Calculations on O vacancy with added H near the amorphous Al₂O₃/amorphous SiO₂ interface (0.6 Å into the amorphous Al2O3 from interface 1) with HSE06 (remark: one site in one model; a metastable level; includes a wider rearrangement of the stack; this method missed its lab check) yield a trap energy ET − EV for the 0/-1 transition, with respect to the a-Al₂O₃ valence band of 3.73 eV.